* CuNiGe3O8 (Cm): PET-OMat-S (machine-learned potential) vt (polycrystal) 3.474 km/s, θD^el 523.5 K
* YIn5Bi2O14 (C2/m): DFT-PBEsol vt (polycrystal) 2.815 km/s, θD^el 400.1 K
* triclinic ordered Ta0.5Nb0.5W5 (No. 2): SevenNet-0 (machine-learned potential) vt (polycrystal) 1.359 km/s, θD^el 181.2 K
* tetragonal BaIn2O4 (No. 141): HISS+SOC vt (polycrystal) 2.159 km/s, θD^el 290.4 K
* tetragonal ordered ZrTiSi0.75Ge0.25 (No. 107): PET-OMAD-S (machine-learned potential) vt (polycrystal) 3.191 km/s, θD^el 409.8 K
* monoclinic Zn3Ga3Sb2AsS3 (No. 8): DFT-PBEsol vt (polycrystal) 2.612 km/s, θD^el 304.4 K
* rhombohedral Ba2AuAs (No. 160): DFT-PBEsol vt (polycrystal) 1.440 km/s, θD^el 144.6 K
* Ag2PbSiS2Se2 (Fmm2): DFT-PBEsol vt (polycrystal) 1.536 km/s, θD^el 178.8 K
* rhombohedral MgIn4GaO8 (No. 160): MACE-MPA-0 (machine-learned potential) vt (polycrystal) 2.948 km/s, θD^el 415.1 K
* rhombohedral CsRb2Mg3H9 (No. 160): PET-OMAD-S+D3(BJ) (machine-learned potential) vt (polycrystal) 2.686 km/s, θD^el 363.1 K
* monoclinic BaSr2LaO4 (No. 8): MACE-MPA-0 (machine-learned potential) vt (polycrystal) 2.712 km/s, θD^el 335.1 K
* cubic VCr3 (No. 225): PET-OMAD-S (machine-learned potential) vt (polycrystal) 3.088 km/s, θD^el 458.8 K
* monoclinic InAl2NAs2 (No. 8): DFT-PBEsol vt (polycrystal) 2.898 km/s, θD^el 359.8 K
* orthorhombic Y2SSe2 (No. 71): DFT-PBEsol vt (polycrystal) 2.391 km/s, θD^el 264.6 K
* cubic BaRaZrSnO6 (No. 216): DFT (LDA) vt (polycrystal) 3.572 km/s, θD^el 488.6 K
* monoclinic Cd3HgZn2Se6 (No. 8): DFT-PBEsol vt (polycrystal) 1.752 km/s, θD^el 197.6 K
* monoclinic Cs2ScAlTe4 (No. 5): PET-OMAD-S (machine-learned potential) vt (polycrystal) 1.082 km/s, θD^el 104.5 K
* KRbGa2F6 (P1): PET-MAD-S 1.6 (machine-learned potential) vt (polycrystal) 1.767 km/s, θD^el 223.6 K
* orthorhombic Ba2MgAs2 (No. 36): DFT-PBEsol vt (polycrystal) 2.179 km/s, θD^el 227.9 K
* Ca6S5Se (C2/m): DFT-PBEsol vt (polycrystal) 3.736 km/s, θD^el 434.0 K
* tetragonal BaEu4La (No. 123): DFT-HSE06 vt (polycrystal) 1.220 km/s, θD^el 108.4 K
* cubic Be3RuTi4 (No. 229): PET-OMAD-S (machine-learned potential) vt (polycrystal) 3.450 km/s, θD^el 488.8 K
* VH (Cccm): DFT-PBEsol vt (polycrystal) 3.490 km/s, θD^el 590.9 K
* orthorhombic anhydrous magnesium sulfate (No. 31): DFT-PBEsol vt (polycrystal) 3.859 km/s, θD^el 579.0 K